compound & symmetry & theory & shear modulus μ [GPa] & modulus of elasticity [GPa] & transverse contraction ratio & ρ [g/cm³] & modulus of hydrostatic compression [GPa] & Ranganathan–Ostoja-Starzewski anisotropy index \\
\hline
monoclinic Au6 Cu2 In1 & C2/m & r2SCAN meta-GGA & 20.0 & 57.1 & 0.43 & 15.7 & 122 & 7.5 \\